Calculated properties

formula  case  functional  remark  result
sapphire (alumina)  Ni interstitial, 1 × 10^20 defects per cm^3, each with charge +2 and 2 unpaired electrons, no phonon scattering by free carriers  HSE06 (partly with r2SCAN force constants) + T-matrix and Boltzmann transport  the same calculation in r2SCAN missed its lab check on dopants that give free carriers; the defect's scattering is probably a little low; leaves out scattering by the defect's spin or reorientation  mean phonon-defect scattering rate from the force-constant change alone (2 THz) 0.86 ns⁻¹; mean phonon-defect scattering rate from the force-constant change alone (3 THz) 4.4 ns⁻¹; mean phonon-defect scattering rate from the force-constant change alone (4 THz) 15 ns⁻¹; mean phonon-defect scattering rate from the force-constant change alone (6 THz) 100 ns⁻¹; mean phonon-defect scattering rate from the force-constant change alone (8 THz) 170 ns⁻¹; mean phonon-defect scattering rate from the force-constant change alone (12 THz) 190 ns⁻¹
adsorbed O2 on Ru(0001) (cyclopentadienyl precoverage 1.9 nm⁻²)  surface cell area 1.59 nm²  rev-vdW-DF2  an adsorbed state may be short-lived  shortest bond from adsorbate O to surface Ru 1.97 Å; O-O bond length within the adsorbate 1.45 Å
hydroxylated wurtzite ZnO(0001) with 5.6 bridging OH per nm², plus 3.7 HCl per nm² adsorbed on it  removal of one surface atom as ZnCl2(g), 1.08 nm² surface cell  rev-vdW-DF2//r2SCAN+rVV10  not checked against measurements; a rebuilt layer, which a real surface needn't reach; an upper bound; the polar slab has an unscreened field  removal energy (at the easiest site found, with any ligands taken from the surface) 3.75 eV
CH3C(CH3)N* + O* → CH3C(CH2)N* + OH* on Mo(321)  -  optB88-vdW//rev-vdW-DF2  not checked against measurements  reaction energy (each species adsorbed separately) 0.10 eV
Ge (Fd-3m) with Sn on 1.85% of the Ge sites (8.1×10²⁰ cm⁻³)  periodic array of neutral dopants, at the undoped r2SCAN lattice, no spin-orbit coupling, conduction band edge taken at L  TASK on r2SCAN geometries  not checked against measurements; other states lie between the host-like edges  calculated gap between the doped cell's filled and empty bands (at the sampled k-points) 0.686 eV
Cl⁻ production by DEA to gas-phase GeCl3(OCH2CF3) with GeCl2(OCH2CF3) as the neutral fragment  -  r2SCAN-D4//ωB97X-D3(BJ)  not checked against measurements  thermochemical threshold energy at 0 K 0.13 eV
reaction Ir(C2H4)(acac)* → Ir(acac)* + C2H4* on Ir(211)  acac: acetylacetonate  harmonic transition-state theory on optB88-vdW//rev-vdW-DF2  the same calculation in rev-vdW-DF2 missed its lab check on barriers; DFT didn't follow the whole path  log10 of the forward rate constant in s⁻¹ (200 °C) 9.1; log10 of the forward rate constant in s⁻¹ (300 °C) 9.7; log10 of the forward rate constant in s⁻¹ (400 °C) 10.1; log10 of the backward rate constant in s⁻¹ (300 °C, per site at unit coverages) 7.3
polar orthorhombic (Pca21) Hf0.5Zr0.5O2 with La on 6.25% of the cation sites and compensating vacancies on 1.56% of the O sites  on a (001) polar-phase template at +3% epitaxial strain, in its own energetically favored orientation, one Hf15Zr15La2O63 quasirandom configuration  HSE06 on r2SCAN+rVV10 geometries  not checked against measurements  calculated band gap (counting any defect levels) 5.05 eV
amorphous HfO2 with 6.7 OH/nm²  tetrakis(dimethylamido)zirconium adsorbed, surface cell area 1.19 nm², p = 10 Pa  transition-state theory on ωB97M-V//r2SCAN+rVV10  not checked against measurements; one patch of a glass that a learned potential made  log10 of the equilibrium fractional coverage by the intact molecule, ignoring reactions (250 °C) -6.9
wurtzite aluminum nitride  B incorporated on the Al sublattice  r²SCAN  -  unpaired electrons (charge +1) 1; unpaired electrons (charge 0) 0.0
Ru on Pt's site in free-standing monolayer 1T-PtSe2  -  rev-vdW-DF2  a lower bound, as the guest's own compounds aren't counted; not checked against measurements  formation energy when neutral (Pt-rich, with Ru from hcp Ru) 1.38 eV; formation energy when neutral (Se-rich, with Ru from hcp Ru) 0.50 eV
Ga-Zn-O in the amorphous phase (Ga:Zn at. ratio 5:1)  O vacancy (charge +1; the missing O was bonded to 3 Ga; nearest metals Ga at 1.7 Å, Ga at 1.8 Å, Ga at 2.3 Å, Ga at 3.4 Å and Ga at 3.4 Å)  r²SCAN  not checked against measurements; a learned potential made the glass; this form is never the stable one in HSE06  standard deviation of the whole ESR pattern from In, Ga and H hyperfine splittings 84.6 mT; standard deviation of the whole ESR pattern from In, Ga and H hyperfine splittings (without the nucleus that adds most) 13.7 mT; participation ratio of the spin (as a share of a cell of about 170 atoms) 0.037